DFT results

NbTaPbBaO₆ [I4/mmm]
functional: LAK
remark: doubtful: it includes the strain energy of another functional's geometry
energy of mixing from BaPbTa2O6 and BaPbNb2O6 in the P4/mmm structure: -16.45 meV/atom